{"formula": "Sr(BF4)2", "sg": "I4/m", "xc": "r2SCAN, of the electrons alone, at long wavelengths", "birefringence": 0.001, "refractive index": 1.306}
{"formula": "Ho2AlSi2", "sg": "P4/mbm", "xc": "a learned potential, quasi-harmonic to first order, on a structure that the potential relaxed and DFT didn't", "mean linear thermal expansion at 300 K by a learned potential [10⁻⁶/K]": 11.2, "mean linear thermal expansion from 300 to 1000 K by a learned potential [10⁻⁶/K]": 11.9, "mean Grüneisen parameter at 300 K by a learned potential": 1.65, "thermal pressure coefficient at 300 K by a learned potential [MPa/K]": 3.19, "thermal expansion along a at 300 K by a learned potential [10⁻⁶/K]": 14.1, "thermal expansion along b at 300 K by a learned potential [10⁻⁶/K]": 14.1}